Computed values

Formula & Space group & Case & Theory & Remark & Result & experimental value \\
\hline
ordered W0.5Mo0.5Ru & No. 47 & - & PBEsol & without LO-TO splitting & highest optical phonon frequency at Γ 229 cm-1 & - \\
intermetallic Eu3Bi2 & No. 164 & - & HSE06 & - & formation energy per atom -1.0 eV/atom & - \\
ordered W0.5Mo0.5Si2C3 & No. 156 & - & rev-vdW-DF2 & - & D(E) averaged from about 0.4 eV below to about 0.4 eV above EF 0.326 states/eV per atom & - \\
Fe3Ge & Pm-3n & - & PBEsol & - & net magnetization 1.7 μB/atom & Fe3Ge (hexagonal, P63/mmc): saturation moment per atom 1.5 μB \\
CdZn4Te5 & R3m & - & r2SCAN+SOC & - & formation energy per atom -0.5 eV/atom & - \\
ordered ZnS0.8Te0.2 & No. 119 & - & SevenNet-0 (machine-learned potential) & - & volume 22 Å3/atom & - \\
SnSc2GeO7 & No. 8 & - & MGGAC & - & conduction-band effective mass 0.51 m_e & - \\
In5PSb4 & I-4 & - & PBEsol & - & volume 33 Å3/atom & - \\
NbTaCSe2 & No. 156 & - & rVV10 & - & volume 18 Å3/atom & - \\
alpha-VSr2O4 & - & (001) plane strained biaxially by +1% & PBEsol & - & frequency of the lowest Γ-point optical mode (negative values denote imaginary frequencies) 119.8 cm-1 & - \\
ordered Na0.5Li1.5BeS2 & No. 8 & - & r2SCAN+rVV10 & - & formation energy per atom -1.4 eV/atom & - \\
LaYV2O8 (lanthanum yttrium vanadium oxide) & No. 119 & - & PBEsol & - & relative permittivity εr (electronic contribution, averaged over directions) 4.294; long-wavelength index of refraction (isotropic average) 2.072; Δn (ne − no) 0.217 & - \\
Sr2Au2MgO2Se2 & I4/mmm & - & PBEsol & - & formation energy per atom -1.6 eV/atom & - \\
Rb2TlI3 (rubidium thallium iodide) & No. 71 & (001) plane strained biaxially by +1.5% & HSE06 & - & calculated energy gap 4.2 eV & - \\
Sr4HfPbO8 (strontium hafnium lead oxide) & No. 10 & - & PBEsol & - & relative permittivity εr (electronic contribution, averaged over directions) 4.346; long-wavelength index of refraction (isotropic average) 2.085 & - \\
hcp Au & P63/mmc & - & TM & - & D(E) averaged from about 0.2 eV below to about 0.2 eV above EF 0.295 states/eV per atom & - \\
intermetallic BaMg2Bi2 & No. 139 & - & PET-MAD-S 1.6 (machine-learned potential) & - & shear modulus (VRH average) 15.93 GPa; E_VRH 40.83 GPa; single-crystal elastic constant C11 65.82 GPa; single-crystal elastic constant C12 12.65 GPa; single-crystal elastic constant C13 16.89 GPa; single-crystal elastic constant C33 56.24 GPa & - \\
intermetallic Cu4PtAl5 & No. 123 & - & HSE06 & - & frequency of the lowest Γ-point optical mode (negative values denote imaginary frequencies) 64.50 cm-1 & - \\
RbAuC2 (rubidium gold carbide) & No. 123 & -4.5% strain applied along the [001] axis & vdW-DF-cx & - & calculated minimum vertical band gap 1.686 eV & - \\
KCuS & P63/mmc & - & MACE-MPA-0 (machine-learned potential) & - & shear modulus (VRH average) 22.37 GPa; E_VRH 55.69 GPa; single-crystal elastic constant C11 93.48 GPa; single-crystal elastic constant C12 33.67 GPa; single-crystal elastic constant C13 12.59 GPa; single-crystal elastic constant C33 48.09 GPa & - \\
WSSe & No. 164 & -2.4% biaxial strain in (0001), no Poisson relaxation & PET-OMat-S+D3(BJ) (machine-learned potential) & - & energy difference ΔE with respect to the unstrained lattice 17.99 meV atom⁻¹; mean in-plane stress (negative in compression) -6.717 GPa & - \\
ScTi5 & P-62m & - & r2SCAN & - & formation energy per atom 0.0 eV/atom & - \\
ordered AlTeCl0.5Br0.5 & No. 8 & - & HSE06+D3 & - & frequency of the lowest Γ-point optical mode (negative values denote imaginary frequencies) 35.33 cm-1 & - \\
AlSb & P42/mnm & -1.5% uniaxial strain along [110] & SCAN+rVV10 & - & energy difference ΔE with respect to the unstrained lattice 1.148 meV atom⁻¹; σ_uniaxial (tensile > 0) -0.774 GPa & - \\